Computed values

BLYP run on Hf2GeN4 in Imma (remark: doubtful: it includes the strain energy of another functional's geometry) finished: mixing energy relative to Ge3N4 and Hf3N4 in the Fd-3m structure = 147.0 meV per atom